Calculated properties

Fe₂Hf₃ [P4/mmm] by r²SCAN → Fermi-level density of states g(EF) in the presence of SOC 0.60 per eV per atom, cohesive energy per atom with spin-orbit coupling (SOC) 5.54 eV per atom
Pd₆PtRh [P4/mmm] by r²SCAN → cell volume per atom 15 Å^3/atom
Sc₂SnZn₅ [Cmcm] by r²SCAN → Sc 3d PDOS at EF (states/eV/Sc atom) 0.85, Zn 3d PDOS at EF (states/eV/Zn atom) 0.008, Sn 5s PDOS at EF (states/eV/Sn atom) 0.005, Sn 5p PDOS at EF (states/eV/Sn atom) 0.12
Ac3NiGa2O9 [P-3m1] by r2SCAN+U → average atomic basin volume of nickel from Bader analysis 7.3 Å^3, average atomic basin volume of gallium from Bader analysis 6.5 Å^3, average atomic basin volume of actinium from Bader analysis 19.6 Å^3, average atomic basin volume of oxygen from Bader analysis 11.5 Å^3
CuPtSbSe₃ [P2₁2₁2₁] by r²SCAN → bulk elastic modulus 51 GPa
BaO₁₂P₄Tl₂ [I4̄] by r²SCAN → DOS effective mass md* of the conduction band 2.4 m₀, effective conduction band density of states (300 K) 9.5e+19 cm⁻³, energy separation to the next conduction band 0.72 eV, hole effective mass mp* 2.0 m₀, mdh* 1.9 m₀, valence band effective density of states Nv at 300 K 6.4e+19 cm⁻³
C13H13AgN4O3S [P-1] by r2SCAN+rVV10 → electron effective mass along a direction 14° from [111] 2.8 m₀, electron effective mass along a direction 11° from [11̄0] 15 m₀, electron effective mass along a direction 7° from [111̄] 24 m₀
Li₂Mn₃O₇ [P1̄] by r2SCAN+U shifted to the HSE06 gap → n(589 nm) at 36° from the a axis 2.13, principal index of refraction at λ = 589 nm with vibration direction 43° from c 2.46, principal index of refraction at λ = 589 nm with vibration direction 47° from c 2.48